* tetragonal CaTe3 (space group P4/mmm): r2SCAN+rVV10 bulk modulus 48 GPa
* tetragonal Ni5Zn3B2 (110) (space group P4/mbm), slab: large: learned potential, on a structure that it relaxed and DFT didn't adsorption energy of H by a learned potential, on a structure that it relaxed and DFT didn't -0.54 eV, adsorption energy of CO by a learned potential, on a structure that it relaxed and DFT didn't -1.36 eV, adsorption energy of H less that of CO by a learned potential, on a structure that it relaxed and DFT didn't 0.82 eV
* rhombohedral Sr2Pd6Si (space group R-3m): r2SCAN shear modulus 31 GPa, Young's modulus 84 GPa
* Ac3AsS3 (space group R3c), (01-12) surface: r2SCAN surface energy 0.82 J/m2
* Zn2Sn2AsP3 (space group C2), (100) surface: r2SCAN (remark: may be polar) surface energy 1.00 J/m2
* Be3Ga4AlSi3BN12 (space group Pc): a calculation of effective masses (r2SCAN on HSE06's structure, without spin-orbit coupling) holes' distance to the next band at their edge 0.09 eV
* tetragonal SnClF3 (space group I4_1/a): r2SCAN energy of formation -2.23 eV/atom
* orthorhombic LiIn2AsTeSe (space group Imm2): HSE06 calculated band gap 1.13 eV